DFT results

- Ni3PtGe2Si2 in Pm, -0.75% biaxial strain in the (001) plane: SevenNet-l3i5 (machine-learned potential) E(ε) − E(0) 0.772 meV per atom, mean biaxial stress (tension positive) -1.200 GPa